DFT results

crystal & functional & Cu-Cl distance to the leaving ligand in the reactant [Å] & total Wiberg-Mayer bond order to the leaving ligand & relaxed force constant of the bond that breaks [N/m] & Bader charge on the leaving ligand in the reactant [e] & electronic dissociation energy to unrelaxed fragments [kJ/mol] \\
\hline
gas-phase reaction CuCl2 → CuCl + Cl & PBE0-D3(BJ) & 2.043 & 0.69 & 266 & -0.47 & 269 \\